PBEsol gives neutral Ti on the Hf site (TiHf) in tetragonal ordered Hf0.5Ti0.5C [P4/mmm, #123] (32-atom supercell) a density of states within about 0.4 eV of the Fermi level of 0.158 states/eV per atom.